Simulation summary

Crystal  Space group  System  Method  Remark  Result
Sc4ZnZr  P4/mmm  -  rMS-RPBEl  -  formation energy -0.11 eV per atom
Ge4Pb7Si  P3m1  -  DFT (LDA)  -  density of states within about 0.4 eV of the Fermi energy 0.404 states/eV per atom
BrS2Sb2ScSe2  C2/m  uniaxial strain ε = -1% along [010]  HSE06+D3(BJ)  without LO-TO splitting  highest phonon wavenumber at q = 0 (without LO–TO splitting) 313 cm^-1
MgS8Si2Zn3  R-3m  -  PET-OMat-S (machine-learned potential)  -  arithmetic mean of the Voigt and Reuss shear moduli 34.72 GPa; Hill Young's modulus EH 90.86 GPa; highest Gamma-point phonon wavenumber of the calculated cell 430.8 cm^-1; energy relative to the composition-weighted average of Mg2SiS4 and Zn2SiS4 in their Fd-3m forms 1.510 meV/atom; isotropic Poisson ratio (VRH) 0.308; aggregate compressional wave velocity VP 6.052 km/s